{"compound": "hydroxylated anatase TiO2(001) slab with 4.7 terminally bound OH per nm² of surface", "system": "surface Ti atom (bonded to 6 O; 1.5 Å below the adsorbate-free surface's top heavy atom) beside intact adsorbed trisilylamine, adsorbed at a surface density of 0.78 × 10¹⁴ per cm²", "method": "HSE06 ΔSCF on r2SCAN+rVV10 geometries", "remark": "its lab check passed, but had no case like this; the real surface's full reconstruction is left out; its calibration, in a metal, may not carry over; less sure, as electrons probably drifted into a level that the hole pulls down; less sure for a transition metal in a compound", "BE(Ti 2p3/2) relative to E_vac of the surface prior to adsorption (single-line experimental calibration) [eV]": 463.61}